Simulation summary

MoTiC2 (P-3m1) by DFT-PBEsol -> formation energy -0.23 eV per atom
Ba3PbF8 (Pm-3m, cubic) by DFT-HSE06 (remark: doubtful: it includes the strain energy of another functional's geometry) -> energy of mixing from PbF2 and BaF2 in the Fm-3m structure 6.047 meV/atom